First-principles data

In2TeSe, sheet by HSE03 (remark: doubtful: it includes the strain energy of another functional's geometry) => energy of mixing from InSe and InTe as such sheets 2.681 meV/atom